First-principles data

Crystal  Symmetry  Method  Result
Sr$_2$Ni(SeO$_3$)$_3$  No. 2  r²SCAN+U  rms displacement at 298 K (Se, a) 0.096 Å; rms displacement at 298 K (Se, b) 0.088 Å; rms displacement at 298 K (Se, c) 0.091 Å; rms displacement at 298 K (O, a) 0.121 Å; rms displacement at 298 K (O, b) 0.122 Å; rms displacement at 298 K (O, c) 0.120 Å
MnRhAs  P-62m  r²SCAN  rms displacement at 298 K (Mn, c) 0.087 Å; rms displacement at 298 K (Mn, perpendicular to c) 0.101 Å; rms displacement at 298 K (Rh, c) 0.097 Å; rms displacement at 298 K (Rh, perpendicular to c) 0.076 Å; rms displacement at 298 K (As, c) 0.081 Å; rms displacement at 298 K (As, perpendicular to c) 0.077 Å
BaFe$_2$OS$_2$  No. 59  r²SCAN  rms displacement at 298 K (Ba, a) 0.085 Å; rms displacement at 298 K (Ba, b) 0.105 Å; rms displacement at 298 K (Ba, c) 0.110 Å; rms displacement at 298 K (Fe, a) 0.095 Å; rms displacement at 298 K (Fe, b) 0.102 Å; rms displacement at 298 K (Fe, c) 0.109 Å
La$_3$AgSiS$_7$  No. 173  r²SCAN  rms displacement at 298 K (Ag, c) 0.132 Å; rms displacement at 298 K (Ag, perpendicular to c) 0.099 Å; rms displacement at 298 K (La, c) 0.087 Å; rms displacement at 298 K (La, perpendicular to c) 0.087 Å; rms displacement at 298 K (Si, c) 0.076 Å; rms displacement at 298 K (Si, perpendicular to c) 0.087 Å
La$_3$ONSe$_2$  No. 12  r²SCAN  rms displacement at 298 K (N, a) 0.088 Å; rms displacement at 298 K (N, b) 0.087 Å; rms displacement at 298 K (N, c) 0.094 Å; rms displacement at 298 K (Se, a) 0.119 Å; rms displacement at 298 K (Se, b) 0.090 Å; rms displacement at 298 K (Se, c) 0.108 Å
Rb$_2$Sn$_2$O$_3$  No. 166  r²SCAN  rms displacement at 298 K (Rb, c) 0.145 Å; rms displacement at 298 K (Rb, perpendicular to c) 0.128 Å; rms displacement at 298 K (Sn, c) 0.112 Å; rms displacement at 298 K (Sn, perpendicular to c) 0.098 Å; rms displacement at 298 K (O, c) 0.199 Å; rms displacement at 298 K (O, perpendicular to c) 0.125 Å
Eu(SeO3)Cl  Pnma  r²SCAN  rms displacement at 298 K (Eu, a) 0.128 Å; rms displacement at 298 K (Eu, b) 0.092 Å; rms displacement at 298 K (Eu, c) 0.111 Å; rms displacement at 298 K (Se, a) 0.123 Å; rms displacement at 298 K (Se, b) 0.112 Å; rms displacement at 298 K (Se, c) 0.124 Å
CaSeO$_4$·2H$_2$O  No. 15  r²SCAN+rVV10  rms displacement at 298 K (Se, a) 0.086 Å; rms displacement at 298 K (Se, b) 0.099 Å; rms displacement at 298 K (Se, c) 0.094 Å; rms displacement at 298 K (O, a) 0.144 Å; rms displacement at 298 K (O, b) 0.134 Å; rms displacement at 298 K (O, c) 0.134 Å
Ba$_3$Si$_4$  No. 136  r²SCAN  rms displacement at 298 K (Ba, c) 0.115 Å; rms displacement at 298 K (Ba, perpendicular to c) 0.112 Å; rms displacement at 298 K (Si, c) 0.112 Å; rms displacement at 298 K (Si, perpendicular to c) 0.112 Å
LaCuMgS$_3$  No. 11  r²SCAN  rms displacement at 298 K (Mg, a) 0.101 Å; rms displacement at 298 K (Mg, b) 0.104 Å; rms displacement at 298 K (Mg, c) 0.103 Å; rms displacement at 298 K (S, a) 0.093 Å; rms displacement at 298 K (S, b) 0.086 Å; rms displacement at 298 K (S, c) 0.088 Å
Ba$_2$InMoO$_6$  No. 139  r²SCAN+U  rms displacement at 298 K (O, c) 0.096 Å; rms displacement at 298 K (O, perpendicular to c) 0.096 Å
BiMg$_2$MnO$_6$  No. 146  r²SCAN+U  rms displacement at 298 K (O, c) 0.078 Å; rms displacement at 298 K (O, perpendicular to c) 0.072 Å